We ran DFT-r2SCAN on Pd7Pb [I4/mmm] and found that its minimum optical phonon frequency ω$_{min}$ at the Γ point (imaginary modes negative) is 79.41 cm-1. When AsSBr [No. 2] is calculated with vdW-DF3-opt2, the minimum optical phonon frequency ω$_{min}$ at the Γ point (imaginary modes negative) is 59.75 cm-1. We ran DFT-PBEsol on TiRu$_{3}$ [No. 221] (with the lattice vectors of TiCo$_{3}$) and found that its minimum optical phonon frequency ω$_{min}$ at the Γ point (imaginary modes negative) is 231.3 cm-1. When Pt$_{6}$AgSb [No. 225] (with the lattice vectors of Pt$_{6}$CuSb) is calculated with DFT-HSE06, the minimum optical phonon frequency ω$_{min}$ at the Γ point (imaginary modes negative) is 23.37 cm-1.